DFT results

RbKO2 in C2/c, +2.25% uniaxial strain along [001], other dimensions held
functional: B1WC
theoretical smallest direct gap: 3.613 eV

K2Cu2SSe in Amm2
functional: r²SCAN+D3(BJ)-ATM
volume: 27.7 Å³ per atom

La2ZnSi in Amm2
functional: r²SCAN
density: 5.772 g/cm³
mean distance to the nearest neighbour: 2.872 Å
lattice constant a: 4.182 Å
lattice constant b: 4.474 Å
lattice constant c: 11.42 Å
mean distance from the Zn site to its 2 nearest neighbours: 2.555 Å

Y4Lu2WO12 in P-1
functional: r²SCAN
density: 7.120 g/cm³
mean distance to the nearest neighbour: 2.084 Å
lattice constant a: 6.361 Å
lattice constant b: 6.399 Å
lattice constant c: 6.446 Å
mean distance from Y to its 7 nearest neighbours: 2.340 Å

TaPt2 in Immm
functional: TM
density of states within about 0.2 eV of the Fermi level: 0.512 states/eV per atom
mean Fermi velocity: 6.161 10⁵ m/s

YAu2 in I4/mmm
functional: GGA-PBEsol
density of states within about 0.2 eV of the Fermi level: 0.356 states/eV per atom
mean Fermi velocity: 6.656 10⁵ m/s
shear modulus (Hill average): 42.70 GPa
Young's modulus (Hill average): 114.0 GPa
elastic constant C11: 141.4 GPa
elastic constant C12: 99.94 GPa

InAl2AsSb2 in P3m1
functional: BEEF-vdW
elastic constant C44: 23.26 GPa
Poisson's ratio (Hill average): 0.268
Vickers hardness (empirical estimate): 3.853 GPa
longitudinal speed of sound in a polycrystal: 4.251 km/s
transverse speed of sound in a polycrystal: 2.395 km/s
elastic Debye temperature: 254.4 K

AlB2P2As in Imm2, +1% biaxial strain in the (100) plane
functional: HSE
longest distance from P to its first shell of neighbours: 2.058 Å
strain normal to the (100) plane: -0.352 %

HfNb2O4 in I4_1/amd
functional: r²SCAN
volume: 11.1 Å³ per atom

HfTi3Al2 in P-3m1
functional: HSE
density of states within about 0.2 eV of the Fermi level: 0.710 states/eV per atom

Sc2GeTe4 in R-3m
functional: rVV10
remark: without LO-TO splitting
top optical phonon: 226 cm⁻¹

TiSi2C3 in P3m1
functional: r²SCAN
lowest optical phonon at the zone centre (negative if imaginary): 65.37 cm⁻¹
mean lattice thermal conductivity at 300 K: 84.04 W/(m K)
lattice thermal conductivity across the c axis at 300 K: 115.4 W/(m K)
mean lattice thermal conductivity at 300 K with a single isotope of each element: 93.32 W/(m K)

ZrAu6Al in P4/mmm
functional: rSCAN
theoretical band gap: 0.00 eV

PbMgSnHgTe4 in P2/m
functional: GGA-PBEsol
theoretical band gap: 0.00 eV

Au2AgSn2 in P3m1
functional: r²SCAN
energy of formation: -0.02 eV per atom

V2SiMoC4 in P3m1, -1.5% biaxial strain in the (0001) plane, other dimensions held
functional: r²SCAN
lowest optical phonon at the zone centre (negative if imaginary): 76.05 cm⁻¹

Ti2FeCoAl8 in I4/mmm, on the lattice of Mn2FeCoAl8
functional: HISS
net moment: 0.08 μB per atom

IrCuZnAl in I-4m2
functional: LDA
energy of formation: -0.39 eV per atom

Cs2CaMnBr6 in P-3m1
functional: r²SCAN+rVV10
net moment: 0.50 μB per atom

A15 Ta3Sb
functional: GGA-PBEsol
remark: without LO-TO splitting
top optical phonon: 219 cm⁻¹

LiCaZn4Ga2Al2 in C222
functional: LDA
density of states within about 0.4 eV of the Fermi level: 0.333 states/eV per atom
highest zone-centre vibration of the computed cell: 321.4 cm⁻¹

KScCdF6 in P312
functional: PET-MAD-S 1.6 (machine-learned potential)
shear modulus (Hill average): 15.34 GPa
Young's modulus (Hill average): 40.31 GPa
elastic constant C11: 70.48 GPa
elastic constant C12: 43.76 GPa
elastic constant C13: 20.70 GPa
elastic constant C33: 39.84 GPa

TaWSe3S in Pm, +1.5% biaxial strain in the (001) plane
functional: r²SCAN+D3(BJ)
lowest optical phonon at the zone centre (negative if imaginary): 61.20 cm⁻¹

SnSe in P6_3mc, on the lattice of GeSe
functional: r²SCAN+rVV10
remark: without LO-TO splitting
top optical phonon: 239 cm⁻¹